BeHgRb2F6 in Fm-3m
functional: DFT (r2SCAN)
density: 5.91 g/cm³
decomposition energy ΔE_d (compound minus competing phases): 154 meV atom⁻¹
cohesive energy of the solid: 3.75 eV/atom

Ra2KIO6 in C2/m
functional: DFT (r2SCAN)
density: 7.09 g/cm³
decomposition energy ΔE_d (compound minus competing phases): -64 meV atom⁻¹
cohesive energy of the solid: 4.11 eV/atom